r²SCAN gives a-Co$_{73}$Zr$_{20}$Cr$_7$ (at.%) (remark: a learned potential made the glass) a constant-volume specific heat (harmonic approximation, 100 K) of 0.231 kJ/(kg K), a constant-volume specific heat (harmonic approximation, 150 K) of 0.299 kJ/(kg K), a constant-volume specific heat (harmonic approximation, 200 K) of 0.331 kJ/(kg K), a constant-volume specific heat (harmonic approximation, 250 K) of 0.349 kJ/(kg K), a constant-volume specific heat (harmonic approximation, 300 K) of 0.359 kJ/(kg K) and a constant-volume specific heat (harmonic approximation, 400 K) of 0.369 kJ/(kg K).